r2SCANh predicts that ScSiSe3 (space group R-3, rhombohedral) has a calculated energy gap of 2.06 eV. BEEF-vdW predicts that Cd3In3Bi3SeS2 (space group Cm) has a formation energy per atom of -0.25 eV atom⁻¹. HSE06 predicts that Be3ZnS3Se (space group P3m1) has a lattice constant a of 3.576 angstrom, a c-axis lattice parameter of 11.83 angstrom, a theoretical density of 3.392 g cm⁻³ and an average nearest-neighbor distance of 2.152 angstrom. PBEsol predicts that NbAgRu (space group P63/mmc) has a formation energy per atom of 0.38 eV atom⁻¹. r2SCAN predicts that AlCo2Ni (space group P4/mmm, tetragonal) has a theoretical density of 7.509 g cm⁻³, an average nearest-neighbor distance of 2.424 angstrom, a lattice constant a of 3.429 angstrom, a c-axis lattice parameter of 3.829 angstrom and a mean bond length between the Al site and its 12 nearest neighbours of 2.521 angstrom. PBEsol+SOC predicts that Ti2CuAl5 (space group P4/mmm, tetragonal) has a D(E) averaged from about 0.2 eV below to about 0.2 eV above EF of 0.952 states/eV per atom. PBEsol gives ZrRu4Ga3 (space group P4/mmm, tetragonal) an average volume per atom of 14.2 Å³ per atom. HSE06 predicts that SrNi2Si2 (space group I4/mmm, tetragonal) (-3.6% biaxial (001) strain at constant perpendicular cell length) has a lowest ω_opt(Γ) (< 0 if imaginary) of 141.3 cm^-1. HSE06 gives Mg3Y (space group I4/mmm, tetragonal) a calculated energy gap of 0.00 eV. PBEsol gives Sc2In2C (space group R-3m) (remark: doubtful: the cell is unstable against strain in DFT) an elastic constant C11 of 146.3 GPa, an elastic constant C12 of 56.80 GPa, an elastic constant C13 of 30.06 GPa, an elastic constant C33 of 186.4 GPa and an elastic constant C44 of -28.66 GPa. r2SCAN predicts that Ga3AlN3Sb (space group Amm2) has a D(E) averaged from about 0.2 eV below to about 0.2 eV above EF of 0.150 states/eV per atom. PBEsol predicts that CoNi2Cu (space group P4/mmm, tetragonal) has a D(E) averaged from about 0.2 eV below to about 0.2 eV above EF of 0.783 states/eV per atom, an average Fermi velocity of 3.560 10⁵ m/s, a spin polarisation near the Fermi level of -57.51 %, a shear modulus (VRH average) of 101.2 GPa, an E_VRH of 262.3 GPa and an elastic constant C11 of 382.5 GPa.